{"formula": "Co", "sg": "P63/mmc", "case": "F(i) center, FM, alternative low-energy site, F with 4 Co neighbors, 1.49 Å from the closest perfect-lattice Co position", "xc": "r2SCAN on rescaled RPBE geometries", "remark": "not checked against measurements; this functional tends to overestimate metals' moments", "ΔE above the RPBE lowest-energy site, where F has 6 Co neighbors, excluding ZPE [eV]": -0.02}
{"formula": "Co diffusion along the coincidence interface between Ru (0001) and the Ti-terminated (111) face of TiN", "case": "commensurate 16:13 interface supercell, rotated 13.9°, TiN strained 0.3%/0.3%", "xc": "RPBE", "remark": "the same calculation in r2SCAN missed its lab check; an idealized interface", "ΔE for moving the solute from its most stable bulk Ru site to the segregation site (negative = downhill) [eV]": -0.38}
{"formula": "H-covered Si(110) with one adatom bound to each topmost Si", "case": "etch step (*Si)(*SiH)2Si• + CF3I(g) → (*Si)(*SiH)2SiI + CF3(g) (the dangling bond taking I from CF3I), 1.25 nm² surface cell", "xc": "RPBE//r2SCAN+rVV10", "remark": "not checked against measurements", "reactant adsorption energy (negative if bound) [eV]": 0.13, "reaction energy from separated reactants to separated products [eV]": -0.23, "E(adsorbed products) − E(separated reactants) [eV]": -0.17, "desorption energy of the gas-phase product [eV]": -0.07}
{"formula": "initially bare Ru(10-10), after adsorbing 6.5 N per nm²", "case": "0.92 nm² cell", "xc": "r2SCAN+rVV10", "remark": "from a provisional projection; r2SCAN+rVV10's magnetism here may be an artefact", "initial mean ICOHP of intact Ru–Ru backbonds, surface Ru later bonded to 1 added N [eV]": -1.59, "mean ICOHP per intact Ru–Ru back bond in the modified surface, surface Ru carrying 1 added N [eV]": -1.41}
{"formula": "dissociation of adsorbed SiH2I2 into SiHI2* and H* on Si-terminated NiSi2(111) bearing 5.2 CH2CHCH2 per nm²", "case": "surface cell area 1.15 nm²", "xc": "rev-vdW-DF2", "remark": "the layer has a lower arrangement that the search missed; the surface itself rearranges; the search may have missed a lower arrangement of the layer; the barrier may be too low, as DFT didn't follow the whole path", "length of the breaking Si-H bond in the transition state [angstrom]": 2.07, "abs(ν_imag) at the TS, rigid slab [1/cm]": 440, "Q_ads^TS (Bader, net) [e]": -0.50, "zero-point vibrational energy correction to the forward reaction barrier [eV]": -0.13}
{"formula": "anosovite-type Ta3N5", "case": "Ir(Ta) center, Wyckoff position 8f, coordinated by 6 N at 2.09 Å on average, all Δμ = 0", "xc": "hybrid DFT (HSE06)", "remark": "an unsure finite-size correction; a hybrid suits this metal reservoir poorly; not checked against measurements", "formation energy in the +6 charge state with the Fermi level at the valence band maximum [eV]": 3.11}
{"formula": "clean Cu(110) slab", "case": "etch step CHF3(g) → CHF2 (on 2 Cu) + F (on 2 Cu) (CHF3 breaking its C-F bond), 1.08 nm² surface cell", "xc": "RPBE//r2SCAN+rVV10", "remark": "not checked against measurements", "E(TS) − E(adsorbed state) [eV]": 1.49, "E_TS − E_separated reactants [eV]": 1.72, "reverse barrier [eV]": 1.36, "effective activation energy E_a,eff (largest uphill climb from any state to a later one) [eV]": 1.72}
{"formula": "Os2Al3", "sg": "I4/mmm", "case": "free-standing [100] NW (diameter 0.47 nm), wire stoichiometry Al2Os2, 4 atoms in the 1D unit cell", "xc": "DFT (r2SCAN)", "remark": "the relaxation wasn't fully converged; magnetic here, unlike the bulk, perhaps spuriously", "DOS at E_F [states/(eV atom)]": 0.523}